SnGeSe4 (P2/m), 2D sheet, 4 monolayers
functional: LDA
remark: doubtful
WF: 6.00 eV

LiAg3 (P6_3/mmc), (0001) face, film thickness 11.7 Å
functional: PBEsol
WF: 4.19 eV

tistarite (dititanium trioxide), (0001) face, film thickness 9.3 Å
functional: LDA
WF: 3.41 eV
observed: Ti2O3 (R-3c): work function = 3.9 eV (single crystal, (10-12) face, UHV cleaved)

PtPdGeSi (P2_1/m), (010) face, film thickness 3.6 Å
functional: PBEsol
WF: 4.75 eV